Relaxed structures from a DFT study of CF3CO adsorbed on Ir(100)

They can include metastable forms and reference structures, such as a clean host or a free molecule. Learned potentials proposed many of the starting structures, and made any amorphous part.

A slab (C2F3Ir80O), relaxed in rev-vdW-DF2 with the first 48 atoms held:
86
Lattice="10.9144 0 0 0 10.9144 0 0 0 25" pbc="T T F"
Ir 0 0 6
Ir 2.729 0 6
Ir 5.457 0 6
Ir 8.186 0 6
Ir 0 2.729 6
Ir 2.729 2.729 6
Ir 5.457 2.729 6
Ir 8.186 2.729 6
Ir 0 5.457 6
Ir 2.729 5.457 6
Ir 5.457 5.457 6
Ir 8.186 5.457 6
Ir 0 8.186 6
Ir 2.729 8.186 6
Ir 5.457 8.186 6
Ir 8.186 8.186 6
Ir 1.364 1.364 7.929
Ir 4.093 1.364 7.929
Ir 6.822 1.364 7.929
Ir 9.55 1.364 7.929
Ir 1.364 4.093 7.929
Ir 4.093 4.093 7.929
Ir 6.822 4.093 7.929
Ir 9.55 4.093 7.929
Ir 1.364 6.822 7.929
Ir 4.093 6.822 7.929
Ir 6.822 6.822 7.929
Ir 9.55 6.822 7.929
Ir 1.364 9.55 7.929
Ir 4.093 9.55 7.929
Ir 6.822 9.55 7.929
Ir 9.55 9.55 7.929
Ir 0 0 9.859
Ir 2.729 0 9.859
Ir 5.457 0 9.859
Ir 8.186 0 9.859
Ir 0 2.729 9.859
Ir 2.729 2.729 9.859
Ir 5.457 2.729 9.859
Ir 8.186 2.729 9.859
Ir 0 5.457 9.859
Ir 2.729 5.457 9.859
Ir 5.457 5.457 9.859
Ir 8.186 5.457 9.859
Ir 0 8.186 9.859
Ir 2.729 8.186 9.859
Ir 5.457 8.186 9.859
Ir 8.186 8.186 9.859
Ir 4.106 1.35 11.834
Ir 9.537 1.35 11.834
Ir 1.364 1.365 11.813
Ir 6.822 1.375 11.823
Ir 1.364 4.092 11.816
Ir 4.091 4.091 11.812
Ir 6.822 4.1 11.816
Ir 9.552 4.091 11.812
Ir 1.364 6.825 11.823
Ir 4.086 6.814 11.811
Ir 6.822 6.827 11.827
Ir 9.557 6.815 11.811
Ir 1.364 9.543 11.82
Ir 4.09 9.545 11.815
Ir 9.553 9.545 11.815
Ir 6.822 9.563 11.812
Ir 0.001 2.732 13.638
Ir 2.728 2.732 13.639
Ir 5.454 2.745 13.638
Ir 8.189 2.745 13.638
Ir 2.73 5.455 13.637
Ir 5.451 5.455 13.638
Ir 8.193 5.455 13.638
Ir 10.913 5.455 13.637
Ir 2.737 8.178 13.641
Ir 10.906 8.178 13.641
Ir 0.017 10.913 13.636
Ir 2.712 10.913 13.636
Ir 5.391 0.018 13.694
Ir 8.252 0.018 13.694
Ir 5.472 8.2 13.707
Ir 8.171 8.2 13.707
C 6.822 8.934 15.109
O 6.822 10.343 15.166
C 6.824 8.407 16.546
F 6.821 7.057 16.584
F 5.735 8.844 17.221
F 7.92 8.838 17.215

A slab (C2F3Ir80O), relaxed in rev-vdW-DF2 with the first 48 atoms held:
86
Lattice="10.9144 0 0 0 10.9144 0 0 0 25" pbc="T T F"
Ir 0 0 6
Ir 2.729 0 6
Ir 5.457 0 6
Ir 8.186 0 6
Ir 0 2.729 6
Ir 2.729 2.729 6
Ir 5.457 2.729 6
Ir 8.186 2.729 6
Ir 0 5.457 6
Ir 2.729 5.457 6
Ir 5.457 5.457 6
Ir 8.186 5.457 6
Ir 0 8.186 6
Ir 2.729 8.186 6
Ir 5.457 8.186 6
Ir 8.186 8.186 6
Ir 1.364 1.364 7.929
Ir 4.093 1.364 7.929
Ir 6.822 1.364 7.929
Ir 9.55 1.364 7.929
Ir 1.364 4.093 7.929
Ir 4.093 4.093 7.929
Ir 6.822 4.093 7.929
Ir 9.55 4.093 7.929
Ir 1.364 6.822 7.929
Ir 4.093 6.822 7.929
Ir 6.822 6.822 7.929
Ir 9.55 6.822 7.929
Ir 1.364 9.55 7.929
Ir 4.093 9.55 7.929
Ir 6.822 9.55 7.929
Ir 9.55 9.55 7.929
Ir 0 0 9.859
Ir 2.729 0 9.859
Ir 5.457 0 9.859
Ir 8.186 0 9.859
Ir 0 2.729 9.859
Ir 2.729 2.729 9.859
Ir 5.457 2.729 9.859
Ir 8.186 2.729 9.859
Ir 0 5.457 9.859
Ir 2.729 5.457 9.859
Ir 5.457 5.457 9.859
Ir 8.186 5.457 9.859
Ir 0 8.186 9.859
Ir 2.729 8.186 9.859
Ir 5.457 8.186 9.859
Ir 8.186 8.186 9.859
Ir 1.363 1.363 11.816
Ir 4.095 1.363 11.816
Ir 6.821 1.363 11.837
Ir 9.551 1.363 11.836
Ir 1.362 4.099 11.809
Ir 4.094 4.099 11.809
Ir 6.832 4.079 11.832
Ir 9.539 4.078 11.833
Ir 1.365 6.824 11.817
Ir 4.092 6.824 11.817
Ir 6.822 6.823 11.814
Ir 9.55 6.823 11.814
Ir 1.362 9.55 11.816
Ir 4.095 9.549 11.815
Ir 6.822 9.552 11.819
Ir 9.55 9.552 11.819
Ir 0.024 2.736 13.634
Ir 2.729 2.731 13.632
Ir 5.433 2.737 13.633
Ir 0 5.461 13.638
Ir 2.728 5.457 13.636
Ir 5.457 5.46 13.638
Ir 8.186 5.481 13.64
Ir 0.001 8.184 13.638
Ir 2.729 8.188 13.638
Ir 5.456 8.183 13.638
Ir 8.185 8.182 13.639
Ir 0.014 10.913 13.641
Ir 2.729 10.913 13.635
Ir 5.442 10.913 13.641
Ir 8.186 2.788 13.726
Ir 8.185 10.897 13.745
C 8.163 0.744 15.548
O 8.171 2.001 15.7
F 8.718 9.679 16.784
C 8.065 10.853 16.868
F 6.76 10.594 17.122
F 8.57 0.628 17.904

A slab (C2F3Ir80O), relaxed in rev-vdW-DF2 with the first 48 atoms held:
86
Lattice="10.9144 0 0 0 10.9144 0 0 0 25" pbc="T T F"
Ir 0 0 6
Ir 2.729 0 6
Ir 5.457 0 6
Ir 8.186 0 6
Ir 0 2.729 6
Ir 2.729 2.729 6
Ir 5.457 2.729 6
Ir 8.186 2.729 6
Ir 0 5.457 6
Ir 2.729 5.457 6
Ir 5.457 5.457 6
Ir 8.186 5.457 6
Ir 0 8.186 6
Ir 2.729 8.186 6
Ir 5.457 8.186 6
Ir 8.186 8.186 6
Ir 1.364 1.364 7.929
Ir 4.093 1.364 7.929
Ir 6.822 1.364 7.929
Ir 9.55 1.364 7.929
Ir 1.364 4.093 7.929
Ir 4.093 4.093 7.929
Ir 6.822 4.093 7.929
Ir 9.55 4.093 7.929
Ir 1.364 6.822 7.929
Ir 4.093 6.822 7.929
Ir 6.822 6.822 7.929
Ir 9.55 6.822 7.929
Ir 1.364 9.55 7.929
Ir 4.093 9.55 7.929
Ir 6.822 9.55 7.929
Ir 9.55 9.55 7.929
Ir 0 0 9.859
Ir 2.729 0 9.859
Ir 5.457 0 9.859
Ir 8.186 0 9.859
Ir 0 2.729 9.859
Ir 2.729 2.729 9.859
Ir 5.457 2.729 9.859
Ir 8.186 2.729 9.859
Ir 0 5.457 9.859
Ir 2.729 5.457 9.859
Ir 5.457 5.457 9.859
Ir 8.186 5.457 9.859
Ir 0 8.186 9.859
Ir 2.729 8.186 9.859
Ir 5.457 8.186 9.859
Ir 8.186 8.186 9.859
Ir 1.362 1.365 11.816
Ir 4.087 1.362 11.809
Ir 6.822 1.363 11.816
Ir 9.551 1.362 11.816
Ir 1.362 4.092 11.816
Ir 4.087 4.094 11.809
Ir 6.822 4.094 11.816
Ir 9.551 4.095 11.816
Ir 1.363 6.822 11.814
Ir 4.107 6.832 11.832
Ir 6.823 6.821 11.836
Ir 9.549 6.821 11.819
Ir 1.364 9.55 11.814
Ir 4.108 9.539 11.833
Ir 9.548 9.55 11.819
Ir 6.823 9.551 11.836
Ir 0.002 0.001 13.638
Ir 2.725 0 13.637
Ir 5.45 0.024 13.634
Ir 8.188 0.014 13.641
Ir 2.729 2.728 13.636
Ir 5.455 2.728 13.632
Ir 8.188 2.728 13.635
Ir 10.912 2.728 13.637
Ir 5.45 5.433 13.633
Ir 8.188 5.442 13.642
Ir 0.002 5.456 13.638
Ir 2.725 5.457 13.637
Ir 0.005 8.185 13.638
Ir 2.706 8.186 13.639
Ir 5.398 8.186 13.725
Ir 8.203 8.185 13.744
C 7.443 8.181 15.545
O 6.185 8.181 15.695
F 9.552 8.242 16.703
C 8.222 8.165 16.882
F 7.952 7.02 17.547
F 7.839 9.206 17.65

A slab (C2F3Ir80O), relaxed in rev-vdW-DF2 with the first 48 atoms held:
86
Lattice="10.9144 0 0 0 10.9144 0 0 0 25" pbc="T T F"
Ir 0 0 6
Ir 2.729 0 6
Ir 5.457 0 6
Ir 8.186 0 6
Ir 0 2.729 6
Ir 2.729 2.729 6
Ir 5.457 2.729 6
Ir 8.186 2.729 6
Ir 0 5.457 6
Ir 2.729 5.457 6
Ir 5.457 5.457 6
Ir 8.186 5.457 6
Ir 0 8.186 6
Ir 2.729 8.186 6
Ir 5.457 8.186 6
Ir 8.186 8.186 6
Ir 1.364 1.364 7.929
Ir 4.093 1.364 7.929
Ir 6.822 1.364 7.929
Ir 9.55 1.364 7.929
Ir 1.364 4.093 7.929
Ir 4.093 4.093 7.929
Ir 6.822 4.093 7.929
Ir 9.55 4.093 7.929
Ir 1.364 6.822 7.929
Ir 4.093 6.822 7.929
Ir 6.822 6.822 7.929
Ir 9.55 6.822 7.929
Ir 1.364 9.55 7.929
Ir 4.093 9.55 7.929
Ir 6.822 9.55 7.929
Ir 9.55 9.55 7.929
Ir 0 0 9.859
Ir 2.729 0 9.859
Ir 5.457 0 9.859
Ir 8.186 0 9.859
Ir 0 2.729 9.859
Ir 2.729 2.729 9.859
Ir 5.457 2.729 9.859
Ir 8.186 2.729 9.859
Ir 0 5.457 9.859
Ir 2.729 5.457 9.859
Ir 5.457 5.457 9.859
Ir 8.186 5.457 9.859
Ir 0 8.186 9.859
Ir 2.729 8.186 9.859
Ir 5.457 8.186 9.859
Ir 8.186 8.186 9.859
Ir 1.363 1.364 11.816
Ir 4.095 1.363 11.816
Ir 6.821 1.363 11.836
Ir 9.551 1.363 11.836
Ir 1.363 4.099 11.809
Ir 4.094 4.099 11.809
Ir 6.833 4.078 11.833
Ir 9.539 4.079 11.833
Ir 1.365 6.824 11.817
Ir 4.092 6.824 11.817
Ir 6.822 6.822 11.814
Ir 9.55 6.823 11.814
Ir 1.362 9.55 11.816
Ir 4.095 9.55 11.816
Ir 6.821 9.552 11.819
Ir 9.55 9.552 11.82
Ir 0.024 2.736 13.634
Ir 2.729 2.731 13.633
Ir 5.433 2.736 13.634
Ir 0 5.461 13.638
Ir 2.729 5.457 13.636
Ir 5.457 5.46 13.638
Ir 8.186 5.481 13.64
Ir 0.001 8.184 13.638
Ir 2.729 8.188 13.638
Ir 5.456 8.183 13.638
Ir 8.185 8.182 13.638
Ir 0.014 10.912 13.641
Ir 2.729 10.913 13.636
Ir 5.442 10.912 13.641
Ir 8.186 2.788 13.726
Ir 8.185 10.897 13.744
C 8.177 0.743 15.545
O 8.183 2 15.698
F 8.501 9.589 16.727
C 8.095 10.864 16.873
F 6.809 10.852 17.295
F 8.851 0.525 17.825
